## Al2 As4 Mg1 Si1 (Pmn21, orthorhombic)
G0W0@r2SCAN (with r2SCAN's spin-orbit coupling added) results
theoretical smallest direct gap from G0W0 with spin-orbit coupling: 2.65 eV
theoretical G0W0+SOC direct–fundamental gap difference: 0.27 eV

## KNbO3 (potassium niobate) (Amm2, orthorhombic)
G0W0@r2SCAN (with r2SCAN's spin-orbit coupling added) results
theoretical smallest direct gap from G0W0 with spin-orbit coupling: 4.48 eV
theoretical G0W0+SOC direct–fundamental gap difference: 0.93 eV

## AlBO3 (aluminum orthoborate) (P-62c, hexagonal)
G0W0@r2SCAN results
theoretical smallest direct gap from G0W0 with spin-orbit coupling: 9.89 eV
theoretical G0W0+SOC direct–fundamental gap difference: 0.27 eV

## Be1 P2 Si1 (P-4m2, tetragonal)
G0W0@r2SCAN results
theoretical smallest direct gap from G0W0 with spin-orbit coupling: 1.97 eV
theoretical G0W0+SOC direct–fundamental gap difference: 0.00 eV

## Al1 N1 O1 Zn1 (R3m, rhombohedral)
G0W0@r2SCAN (with r2SCAN's spin-orbit coupling added) results
theoretical smallest direct gap from G0W0 with spin-orbit coupling: 4.34 eV
theoretical G0W0+SOC direct–fundamental gap difference: 0.00 eV

## gallium aluminum oxide (GaAlO3) (R-3, rhombohedral)
G0W0@r2SCAN (with r2SCAN's spin-orbit coupling added) results
theoretical smallest direct gap from G0W0 with spin-orbit coupling: 7.29 eV
theoretical G0W0+SOC direct–fundamental gap difference: 0.16 eV

## Ge1 Hg2 Te4 (Pc, monoclinic)
G0W0@r2SCAN (with r2SCAN's spin-orbit coupling added) results
theoretical smallest direct gap from G0W0 with spin-orbit coupling: 0.68 eV
theoretical G0W0+SOC direct–fundamental gap difference: 0.00 eV

## Ca2 F1 Ga2 Ge1 In1 O12 Si2 (P21/m, monoclinic)
G0W0@r2SCAN (with r2SCAN's spin-orbit coupling added) results
theoretical smallest direct gap from G0W0 with spin-orbit coupling: 5.32 eV
theoretical G0W0+SOC direct–fundamental gap difference: 0.05 eV

## Ga1 Se3 Si1 (R-3, rhombohedral)
G0W0@r2SCAN (with r2SCAN's spin-orbit coupling added) results
theoretical smallest direct gap from G0W0 with spin-orbit coupling: 1.87 eV
theoretical G0W0+SOC direct–fundamental gap difference: 0.29 eV

## MoS2 (molybdenum disulfide) (R-3m, rhombohedral)
G0W0@r2SCAN (with r2SCAN's spin-orbit coupling added) results
theoretical smallest direct gap from G0W0 with spin-orbit coupling: 2.01 eV
theoretical G0W0+SOC direct–fundamental gap difference: 0.59 eV

## ordered Na2Sn0.5Ge0.5BrCl3 (Pm, monoclinic)
G0W0@r2SCAN (with r2SCAN's spin-orbit coupling added) results
theoretical smallest direct gap from G0W0 with spin-orbit coupling: 4.92 eV
theoretical G0W0+SOC direct–fundamental gap difference: 0.29 eV